Calculated properties

| compound | case | theory | result |
|---|---|---|---|
| Ge(111) with a single hydrogen atom chemisorbed on each first-layer germanium atom | etch step (*Ge)GeH2F → *GeH + GeHF(g) (GeHF leaving), 1.25 nm² surface cell | r2SCAN+rVV10 | zero-point energy change from initial to transition state -0.08 eV; ΔE_ZPE to the separated products -0.10 eV |
| α-cristobalite SiO2(101) with 4.9 single silanols per nm² | reaction O-VO(OiPr)2* + H2O + H2O → O-VO(OH)(OiPr)* + iPrOH + H2O (co-reactant's ligand exchange; following O-H* + VO(OiPr)3 → O-VO(OiPr)2* + iPrOH; the grafted V is bonded to one O of the surface), 1.63 nm² cell | r2SCAN+rVV10 | zero-point energy correction to the activation energy from the adsorbed state -0.09 eV; zero-point correction to E_TS, with the separated reactants as the zero of energy 0.14 eV; zero-point correction to the co-adsorption energy of both molecules before reaction 0.23 eV; ΔE_ZPE of the overall reaction, from separated reactants to separated products 0.10 eV |